Calculations on arsenic replacing germanium (As<sub>Ge</sub>) (next to 1 Co, 6 Ge and 3 Ru) in RuCoNiGe<sub>6</sub> (P3m1, #156) (1 in 24) with r²SCAN (remark: doubtful: it includes the strain energy of another functional's geometry) yield a substitution energy of -0.11 eV.

Calculations on Hg substituting for Cd in zinc-blende CdTe (F-43m) (1 in 16) with PET-OMat-S (machine-learned potential) yield a substitution energy of 0.63 eV.

With WC, we obtain for silicon replacing germanium (Si<sub>Ge</sub>) (site 2 of 2) in HfZrGe<sub>2</sub>O<sub>8</sub> (I-4, #82) (1 in 4) (remark: doubtful: it includes the strain energy of another functional's geometry) a substitution energy of -3.23 eV.

Calculations on Al substituting for Si (next to 3 Si and 1 Sn) in Si3Ge2Sn (P3m1) (1 in 12) with PW91 (remark: doubtful: it includes the strain energy of another functional's geometry) yield a substitution energy of -0.15 eV.

With PBE+D3(BJ), we obtain for chlorine replacing oxygen (Cl<sub>O</sub>) (next to 5 Ca and 1 Cd) in Ca<sub>3</sub>CdO<sub>4</sub> (Cmmm, #65) (1 in 16) (remark: doubtful: it includes the strain energy of another functional's geometry) a substitution energy of 3.60 eV.

With SevenNet-0 (machine-learned potential), we obtain for S substituting for As (site 1 of 2) in Al3P2As (P1) (1 in 4) a substitution energy of -0.71 eV.

Calculations on nitrogen replacing phosphorus (N<sub>P</sub>) in Al<sub>4</sub>PAs<sub>2</sub>Sb (P-42m, #111) (1 in 8) with r2SCAN+D4 yield a substitution energy of 0.37 eV.

With SCAN, we obtain for titanium replacing scandium (Ti<sub>Sc</sub>) in double perovskite Ba<sub>2</sub>ScNbO<sub>6</sub> (Fm-3m, #225) (1 in 4) (remark: doubtful: it includes the strain energy of another functional's geometry) a substitution energy of 1.64 eV.

Calculations on iodine replacing selenium (I<sub>Se</sub>) in ordered GaSe<sub>0.25</sub>S<sub>0.75</sub> (P3m1, #156) (1 in 4) with PBE+D4 (remark: doubtful: it includes the strain energy of another functional's geometry) yield a substitution energy of 1.39 eV.

With MACE-MPA-0 (machine-learned potential), we obtain for tantalum replacing hafnium (Ta<sub>Hf</sub>) in Hf<sub>2</sub>CO (R-3m, #166) (1 in 14) a substitution energy of 1.40 eV.

With optB88-vdW, we obtain for mercury replacing aluminum (Hg<sub>Al</sub>) in NbRu<sub>2</sub>Al (Fm-3m, #225) (1 in 8) (remark: doubtful: it includes the strain energy of another functional's geometry) a substitution energy of 2.99 eV.

Calculations on phosphorus replacing carbon (P<sub>C</sub>) in anti-CdI2-type Ta<sub>2</sub>C (1 in 9) with rSCAN (remark: doubtful: it includes the strain energy of another functional's geometry) yield a substitution energy of 2.00 eV.

Calculations on germanium replacing antimony (Ge<sub>Sb</sub>) (next to 2 Ga and 2 In) in InGa<sub>2</sub>AlSb<sub>4</sub> (Pmm2, #25) (1 in 16) with GGA-PBEsol (remark: doubtful) yield a substitution energy of 0.44 eV.

With GGA-PBE, we obtain for Hf substituting for V in V (Im-3m) (1 in 32) a substitution energy of 0.86 eV.

With MACE-MPA-0 (machine-learned potential), we obtain for copper replacing magnesium (Cu<sub>Mg</sub>) in MgAl<sub>2</sub>TiO<sub>6</sub> (P-3m1, #164) (1 in 4) a substitution energy of 4.82 eV.

Calculations on bismuth replacing hafnium (Bi<sub>Hf</sub>) (site 2 of 4) in Hf<sub>4</sub>TiC<sub>2</sub>N<sub>3</sub> (Cm, #8) (1 in 12) with GGA-PBE (remark: doubtful: it includes the strain energy of another functional's geometry) yield a substitution energy of 8.83 eV.